DFT (LDA) predicts that a (010)-oriented surface of MgVO3 [#63] (20.3 Å film) has an electron affinity χ of 4.05 eV.
DFT-PBEsol gives the (010) surface of ZnTe [Pmmn] (13.2 Å film) an electron affinity χ of 3.50 eV. Experiment gives ZnTe (cubic, F-43m) an electron affinity of 3.5 eV.
DFT-PBEsol predicts that a (11-20)-oriented surface of InGa2BAs4 [#160] (7.8 Å film) has an electron affinity χ of 4.10 eV.
DFT-PBEsol predicts that a (100)-oriented surface of RbLi2F3 [#139] (7.7 Å film) has an electron affinity χ of 0.96 eV.
WC predicts that a (100)-oriented surface of Rb4GaI5 [#79] (5.6 Å film) has an electron affinity χ of 2.08 eV.
DFT (r2SCAN) gives a (110)-oriented surface of CaAgF4 [#88] (8.1 Å film) an electron affinity χ of 7.31 eV.
HISS predicts that a (110)-oriented surface of MgAgCl3 [#11] (13.1 Å film) has an electron affinity χ of 3.34 eV.
vdW-DF2 gives a (10-10)-oriented surface of Ba2MgF6 [#164] (19.9 Å film) (remark: doubtful: the result may have an error that comes from the set-up or the analysis) an electron affinity χ of 1.50 eV.
DFT (LDA) predicts that the (010) surface of BaNiGe [Pnma] (4.2 Å film) has an electron affinity χ of 2.66 eV.
r2SCAN+D4 gives a sheet of CaFAt [P4/nmm] (3 layers) an electron affinity χ of 2.23 eV.
SCAN+rVV10 predicts that a (11-20)-oriented surface of KMgSbCl6 [#149] (6.7 Å film) has an electron affinity χ of 3.43 eV.
DFT-PBEsol gives a (001)-oriented surface of La2WN4 [#70] (6.6 Å film) an electron affinity χ of 3.68 eV.
HISS gives a (010)-oriented surface of TlGaO2 [#46] (8.0 Å film) an electron affinity χ of 2.02 eV.
optPBE-vdW predicts that the (010) surface of MgCd2S3 [Cmc21] (10.6 Å film) has an electron affinity χ of 4.29 eV.
DFT (r2SCAN) gives a (11-20)-oriented surface of Mg2Pb3S3Se2 [#160] (8.1 Å film) (remark: doubtful: the cells may differ in a second way, such as a distortion that only some of them made, so their differences needn't come from the stated change) an electron affinity χ of 3.13 eV.
hybrid DFT (HSE06) predicts that a (10-10)-oriented surface of Cd3SSe2 [#186] (7.3 Å film) has an electron affinity χ of 4.03 eV.
DFT (LDA) gives a sheet of W2S3Te [C2/m] (1 layer) (remark: doubtful) an electron affinity χ of 4.52 eV.
HISS predicts that a (010)-oriented surface of MgBe2Te3 [#9] (6.3 Å film) has an electron affinity χ of 3.30 eV.
HLE17 predicts that a sheet of Bi2Se2Te [R3m] (1 layer) (remark: doubtful) has an electron affinity χ of 5.38 eV.
hybrid DFT (HSE06) gives the (100) surface of BeHgS2 [Pmn21] (5.5 Å film) an electron affinity χ of 3.71 eV.
DFT-PBEsol gives a (001)-oriented surface of PdNi4S8 [#216] (4.7 Å film) an electron affinity χ of 5.26 eV.
HLE16 predicts that a (10-10)-oriented surface of ScAl5N6 [#157] (14.3 Å film) has an electron affinity χ of 2.93 eV.
r2SCAN+rVV10 gives a (010)-oriented surface of Cd3Se2Te [#9] (11.4 Å film) an electron affinity χ of 4.28 eV.
TASK gives a (110)-oriented surface of ordered Sn0.25Si0.25Ge0.5 [#44] (11.8 Å film, hydrogen-capped) an electron affinity χ of 3.02 eV.
WC predicts that a (100)-oriented surface of PbTi2O5 [#59] (7.4 Å film) has an electron affinity χ of 2.80 eV.
TASK gives a 2D slab of PtSSe an electron affinity χ of 4.20 eV.
hybrid DFT (HSE06) gives a (101)-oriented surface of Ti2TaNi2Al5 [#127] (3.6 Å film) an electron affinity χ of 3.98 eV.
hybrid DFT (HSE06) predicts that a (100)-oriented surface of ordered In0.5Al0.5Sb [#115] (20.2 Å film) has an electron affinity χ of 3.81 eV.
DFT (r2SCAN) predicts that an I-on-Br substitution in a sheet of C3NH5Br (16.7% I) (remark: doubtful) has an electron affinity χ of 2.90 eV.
HISS gives neutral Si on the Bi site in a sheet of SiBiTe3 (30-atom cell) an electron affinity χ of 5.16 eV.
r2SCAN+D3(BJ)-ATM predicts that neutral Se on the S site (site 2 of 5) in a sheet of Hf2TiS5Se (27-atom cell) has an electron affinity χ of 5.50 eV.
hybrid DFT (HSE06) predicts that a (001)-oriented surface of K2Pd3Te4 [#69] (13.5 Å film) has an electron affinity χ of 2.94 eV.